Computed values

| crystal | system | functional | remark | distance from the attacked Si to the leaving N [Å] | distance from the attacked Si to the molecule's Cl [Å] | distance from the molecule's Cl to the transferred H [Å] | distance from the leaving N to the transferred H [Å] |
|---|---|---|---|---|---|---|---|
| non-crystalline Hf$_2$Si$_2$O$_5$N$_2$ | reaction Si-N + HCl → Si-Cl + H-N of one molecule with one Si-N bond, final state for a typical Si–N bond (1.7 Å), Si coordinated by 2 O and 2 N, leaving N coordinated by 3 Si, angles to the bond 122° and 123° | r²SCAN+rVV10 | a learned potential made the glass; other bonds change too; the molecule splits at another bond first | 3.98 | 2.10 | 1.87 | 1.03 |